{"compound": "Mg2FeTaO6", "space_group": "R3", "system": "neutral Ta-site vacancy (V_Ta), periodic cell with 40 atoms", "method": "r²SCAN+rVV10", "remark": "not the ground state", "net magnetic moment of the simulation cell (spin only) [μB]": 15, "highest spin magnetic moment among all atomic sites [μB]": 4.002}
{"compound": "CsCuS", "space_group": "Cmcm", "system": "neutral Cs-site vacancy (V_Cs), periodic cell with 36 atoms", "method": "r²SCAN+D4", "net magnetic moment of the simulation cell (spin only) [μB]": 1, "highest spin magnetic moment among all atomic sites [μB]": 0.078}
{"compound": "kagome-staircase nickel orthovanadate", "system": "Nb-on-vanadium substitution (Nb_V), substituted fraction x = 1/4", "method": "PBEsol+U", "net magnetic moment of the simulation cell (spin only) [μB]": 12, "highest spin magnetic moment among all atomic sites [μB]": 1.781}
{"compound": "LaTaN2O", "space_group": "Pmc21", "system": "C substituting for N (4-fold site), 1 in 16", "method": "r²SCAN", "net magnetic moment of the simulation cell (spin only) [μB]": 1, "highest spin magnetic moment among all atomic sites [μB]": 0.455}
{"compound": "InNiO3", "space_group": "R3c", "system": "Sn substituting for Ni, 1 in 8", "method": "vdW-DF2", "remark": "doubtful", "net magnetic moment of the simulation cell (spin only) [μB]": 8}
{"compound": "Li2PtF6 (lithium hexafluoroplatinate(IV))", "space_group": "P42/mnm", "system": "neutral Pt-site vacancy (V_Pt), periodic cell with 36 atoms", "method": "r²SCAN", "net magnetic moment of the simulation cell (spin only) [μB]": 4, "highest spin magnetic moment among all atomic sites [μB]": 0.498}
{"compound": "Mg3Nb6O11", "space_group": "P-3m1", "system": "Mo-on-Mg substitution (Mo_Mg) (4-fold site), substituted fraction x = 1/6", "method": "PBEsol+U", "remark": "doubtful: the moment doesn't fit the electron count, so bands are partly filled on this k-mesh", "net magnetic moment of the simulation cell (spin only) [μB]": 2.419, "highest spin magnetic moment among all atomic sites [μB]": 2.200}
{"compound": "GaBP2", "space_group": "P-4m2", "system": "Si-on-P substitution (Si_P), substituted fraction x = 1/16", "method": "r²SCAN", "remark": "doubtful: the moment doesn't fit the electron count, so bands are partly filled on this k-mesh", "net magnetic moment of the simulation cell (spin only) [μB]": 0.551, "highest spin magnetic moment among all atomic sites [μB]": 0.064}
{"compound": "Ga7AlTe4Se4", "space_group": "P3m1", "system": "Pb substituting for Ga (site 5 of 7), 1 in 21", "method": "LDA", "remark": "doubtful", "net magnetic moment of the simulation cell (spin only) [μB]": 0.237, "highest spin magnetic moment among all atomic sites [μB]": 0.071}
{"compound": "RbFeO6I", "space_group": "P312", "system": "neutral interstitial Ar atom (Ar_i), periodic cell with 27 atoms", "method": "HLE16", "net magnetic moment of the simulation cell (spin only) [μB]": 12.01, "highest spin magnetic moment among all atomic sites [μB]": 3.476}
{"compound": "Cs2AgNbSe4", "space_group": "C2/c", "system": "I-on-Se substitution (I_Se), substituted fraction x = 1/16", "method": "r²SCAN", "net magnetic moment of the simulation cell (spin only) [μB]": 1, "highest spin magnetic moment among all atomic sites [μB]": 0.616}
{"compound": "In2GaTeSe2", "system": "neutral In vacancy (site 1 of 4) in a sheet, 36-atom cell", "method": "r²SCAN+rVV10", "net magnetic moment of the simulation cell (spin only) [μB]": 1, "highest spin magnetic moment among all atomic sites [μB]": 0.210}